Calculated properties

Formula  Symmetry  Functional  Remark  Energy of mixing from Fr3HF2 and Cs3HF2 in the P-3m1 structure [meV/atom]
Cs$_3$Fr$_3$H$_2$F$_4$  C2/m  r2SCAN+D3(BJ)-ATM  doubtful: it includes the strain energy of another functional's geometry  0.748